1. aqueous cleavage of the Ge-H bond of GeH(GeH3)2-H (a cluster model of germanium) by water (helped by H3PO4), 3 further explicit waters, etchant at 1 mol/L, direct path with no adduct: LC-ωPBE-D3(BJ)/SMD//B3LYP-D4 (remark: this method missed its lab check) Gibbs energy of the activated complex minus that of the isolated reactants at 25 °C (Ge–O formation and Ge–H rupture with 3-fold hydrogen transfer) 157.9 kJ/mol, G_rel of the product complex (25 °C, reference: infinitely separated reactants) 23.5 kJ/mol
2. the aqueous oxidation of the Ge-H bond of Ge(SiH3)3-H (a cluster model of SiGe) by H2O2, 3 further explicit waters, etchant at 1 mol/L, one-step oxidation: ωB97M-V/SMD//B3LYP-D4 (remark: this method missed its lab check; probably too high, as this functional overestimates saddles with a long O-O bond) activation free energy ΔG‡ with respect to the isolated reactants for Ge–H/O–O cleavage and Ge–O/H–O formation with 4 H transferred at 25 °C 161.7 kJ/mol
3. the aqueous oxidation of the Ge-H bond of GeH(GeH3)2-H (a cluster model of germanium) by HO2⁻, 3 further explicit waters, etchant at 1 mol/L, one-step oxidation: ωB97M-V/C-PCM//B3LYP-D4 (remark: this method missed its lab check; probably too high, as this functional overestimates saddles with a long O-O bond) free-energy barrier from the separated reactants for formation of the Ge–O and H–O bonds with cleavage of the Ge–H and O–O bonds at 25 °C 142.2 kJ/mol
4. the aqueous oxidation of the Ge-H bond of GeH(GeH3)2-H (a cluster model of germanium) by H2O2, no further explicit waters, etchant at 1 mol/L, one-step oxidation: ωB97M-V/C-PCM//B3LYP-D4 (remark: this method missed its lab check; a closed shell was kept, though an open one is lower; probably too high, as this functional overestimates saddles with a long O-O bond) Gibbs energy of the transition state relative to the separated reactants (Ge-O forms, H-O forms, Ge-H breaks, O-O breaks and H transfer, 25 °C) 171.0 kJ/mol